Relaxed structures from a DFT study of the aqueous equilibrium [Zr(OH)4(H2O)2] + C9H7NO ⇌ [Zr(C9H6NO)(OH)3(H2O)] + 2 H2O; ligand, in any protonation state: 8-hydroxyquinolinate

They can include metastable forms and fragments. Learned potentials proposed many of the starting structures.

A dissolved species (9 C, 11 H, 1 N, 5 O and 1 Zr atoms, singlet), relaxed in B3LYP-D4 in a continuum of water:
27
pbc="F F F"
Zr 1.656 -0.796 1.546
O 1.657 -0.777 -0.565
C 0.721 -0.186 -1.3
C 0.689 -0.192 -2.689
C -0.35 0.476 -3.384
C -1.358 1.15 -2.719
C -1.359 1.178 -1.299
C -2.337 1.837 -0.509
C -2.243 1.802 0.868
C -1.174 1.103 1.472
N -0.246 0.476 0.764
C -0.318 0.505 -0.598
H 1.474 -0.716 -3.239
H -0.346 0.452 -4.477
H -2.153 1.662 -3.264
H -3.155 2.367 -1.002
H -2.979 2.301 1.501
H -1.082 1.062 2.56
O 0.102 -2.525 1.058
O 3.037 -2.257 1.746
O 2.81 0.822 1.816
O 0.717 -0.79 3.321
H 3.346 1.273 1.15
H 0.282 -3.069 0.274
H 2.925 -3.208 1.608
H -0.21 -0.802 3.589
H -0.106 -3.148 1.773

A dissolved species (9 C, 13 H, 1 N, 6 O and 1 Zr atoms, singlet), relaxed in B3LYP-D4 in a continuum of water:
30
pbc="F F F"
Zr -2.186 -0.901 -1.6
O -0.916 -1.181 0.057
C 0.191 -1.019 0.745
C 0.914 -2.094 1.268
C 2.092 -1.902 2.021
C 2.586 -0.637 2.278
C 1.894 0.492 1.771
C 2.327 1.826 1.989
C 1.618 2.893 1.473
C 0.46 2.635 0.722
N 0.046 1.391 0.515
C 0.705 0.296 1.004
H 0.54 -3.103 1.083
H 2.618 -2.779 2.406
H 3.495 -0.484 2.863
H 3.234 1.994 2.575
H 1.936 3.924 1.631
H -0.146 3.427 0.278
O -0.152 -0.221 -2.675
O -3.252 -0.258 -3.23
O -2.081 1.134 -1.01
O -1.654 -2.631 -2.552
O -3.785 -1.582 -0.554
H -3.713 -1.908 0.354
H -0.993 -2.765 -3.243
H 0.279 0.577 -2.331
H -2.198 1.849 -1.65
H -3.572 0.648 -3.332
H 0.552 -0.883 -2.762
H -0.839 1.263 -0.094

A dissolved species (9 C, 13 H, 1 N, 6 O and 1 Zr atoms, singlet), relaxed in B3LYP-D4 in a continuum of water:
30
pbc="F F F"
Zr -0.337 -1.093 2.628
O -0.357 0.529 1.365
C -0.437 1.218 0.238
C -1.109 2.438 0.189
C -1.201 3.185 -1.005
C -0.631 2.73 -2.178
C 0.064 1.493 -2.18
C 0.671 0.96 -3.348
C 1.334 -0.247 -3.294
C 1.401 -0.925 -2.056
N 0.849 -0.458 -0.948
C 0.176 0.73 -0.973
H -1.57 2.81 1.107
H -1.738 4.137 -0.991
H -0.703 3.301 -3.106
H 0.6 1.52 -4.284
H 1.807 -0.681 -4.176
H 1.929 -1.881 -1.976
O 1.655 -1.388 1.448
O 0.71 -0.285 4.146
O -0.178 -3.035 3.181
O -1.137 -2.07 0.618
O -2.21 -0.819 3.33
H 1.437 -1.083 0.506
H 1.999 -2.292 1.38
H 1.659 -0.097 4.156
H -0.201 -3.833 2.637
H -0.582 -1.779 -0.132
H -1.144 -3.04 0.585
H -2.753 -0.043 3.132

A dissolved species (9 C, 11 H, 1 N, 5 O and 1 Zr atoms, singlet), relaxed in B3LYP-D4 in a continuum of water:
27
pbc="F F F"
Zr -2.217 0.654 2.071
O -0.668 -0.453 1.225
C 0.293 -0.941 0.474
C 0.913 -2.161 0.748
C 1.942 -2.671 -0.073
C 2.383 -1.983 -1.187
C 1.789 -0.738 -1.512
C 2.179 0.036 -2.636
C 1.57 1.246 -2.908
C 0.556 1.7 -2.051
N 0.184 0.982 -0.998
C 0.75 -0.222 -0.68
H 0.579 -2.723 1.623
H 2.394 -3.631 0.187
H 3.178 -2.375 -1.824
H 2.973 -0.343 -3.284
H 1.858 1.853 -3.767
H 0.033 2.646 -2.203
O -1.734 1.974 0.539
O -3.522 -0.875 1.782
O -3.666 1.92 2.676
O -1.261 0.706 3.862
H -4.051 2.771 2.436
H -2.214 2.8 0.389
H -0.457 0.184 3.995
H -3.192 -1.738 1.494
H -0.592 1.383 -0.381

A dissolved species with 12 outer waters (9 C, 35 H, 1 N, 17 O and 1 Zr atoms, singlet), relaxed in B3LYP-D4 in a continuum of water:
63
pbc="F F F"
Zr 0.039 0.077 0.942
O 0.419 0.206 -1.194
C -0.462 0.753 -2.035
C -0.24 0.918 -3.395
C -1.237 1.503 -4.215
C -2.449 1.921 -3.699
C -2.711 1.765 -2.311
C -3.918 2.153 -1.673
C -4.073 1.951 -0.316
C -3.022 1.363 0.421
N -1.881 0.995 -0.144
C -1.709 1.181 -1.485
H 0.709 0.591 -3.825
H -1.034 1.621 -5.282
H -3.213 2.37 -4.338
H -4.715 2.607 -2.268
H -4.991 2.238 0.2
H -3.12 1.194 1.494
O -1.125 -1.792 0.364
O 1.726 -1.031 1.238
O 0.728 1.954 1.189
O -0.936 0.011 2.692
H 1.116 2.508 0.474
H -1.316 -2.055 -0.575
H 1.834 -1.926 0.846
H -1.51 0.648 3.172
H -0.92 -2.622 0.867
O 1.839 3.492 -0.867
H 1.135 3.683 -1.505
H 2.323 2.721 -1.251
O -0.234 -2.294 4.006
H 0.734 -2.126 4.08
H -0.57 -1.463 3.585
O -1.034 3.673 2.297
H -0.518 4.359 2.745
H -0.36 3.051 1.906
O 2.973 1.111 -1.675
H 3.457 0.851 -0.853
H 2.072 0.732 -1.536
O -1.505 -2.519 -2.205
H -0.53 -2.553 -2.363
H -1.81 -3.435 -2.285
O 1.78 -3.616 0.196
H 1.05 -3.894 0.798
H 2.526 -4.205 0.381
O -0.372 -3.901 1.866
H -0.329 -3.39 2.725
H -0.957 -4.657 2.018
O 4.042 0.285 0.73
H 3.22 -0.227 0.953
H 4.738 -0.382 0.643
O 3.528 -1.105 -3.367
H 3.464 -0.273 -2.85
H 2.77 -1.625 -3.024
O 2.477 -1.649 3.779
H 2.708 -0.838 4.256
H 2.249 -1.352 2.86
O 1.227 -2.241 -2.176
H 1.011 -1.353 -1.803
H 1.459 -2.783 -1.39
O -2.437 1.997 3.927
H -2.171 2.138 4.848
H -1.946 2.684 3.407

A dissolved species with 12 outer waters (9 C, 35 H, 1 N, 17 O and 1 Zr atoms, singlet), relaxed in B3LYP-D4 in a continuum of water:
63
pbc="F F F"
Zr -0.158 0.782 0.169
O -0.216 0.968 -1.945
C -1.216 1.552 -2.606
C -1.274 1.679 -3.987
C -2.38 2.321 -4.599
C -3.426 2.836 -3.857
C -3.4 2.723 -2.441
C -4.416 3.212 -1.578
C -4.295 3.045 -0.212
C -3.157 2.387 0.306
N -2.19 1.923 -0.471
C -2.292 2.079 -1.824
H -0.459 1.283 -4.596
H -2.397 2.406 -5.689
H -4.273 3.33 -4.338
H -5.286 3.715 -2.006
H -5.06 3.409 0.474
H -3.04 2.238 1.381
O -1.541 -1.022 -0.274
O 1.311 -0.577 0.35
O 0.838 2.514 0.454
O -0.982 0.698 2.042
H 0.874 3.301 -0.107
H -1.109 -1.751 -0.791
H 1.081 -1.403 0.829
H -1.531 -0.059 2.312
H -1.835 -1.45 0.57
O 2.544 -1.706 3.634
H 2.823 -2.013 4.509
H 2.043 -0.855 3.783
O 0.662 -2.831 1.973
H 1.045 -3.47 1.329
H 1.367 -2.595 2.618
O -1.914 -2.037 2.202
H -1.008 -2.437 2.206
H -2.53 -2.748 2.432
O 3.596 -1.499 -2.901
H 3.993 -0.62 -2.804
H 2.623 -1.33 -3.018
O 2.605 2.553 2.513
H 1.977 2.605 1.746
H 2.552 3.421 2.94
O 1.655 -4.231 -0.157
H 2.538 -3.792 -0.333
H 1.806 -5.185 -0.23
O 0.927 -1.164 -3.25
H 0.501 -1.891 -2.743
H 0.571 -0.349 -2.824
O 1.17 0.596 3.845
H 0.394 0.563 3.237
H 1.733 1.304 3.451
O 3.959 -2.938 -0.573
H 3.994 -2.247 0.131
H 3.846 -2.426 -1.411
O -0.309 -3.039 -1.622
H -0.88 -3.715 -2.017
H 0.383 -3.529 -1.108
O 3.853 -0.856 1.276
H 3.607 -1.197 2.161
H 2.974 -0.609 0.892
O -1.36 3.001 3.462
H -0.667 2.961 4.138
H -1.244 2.164 2.947
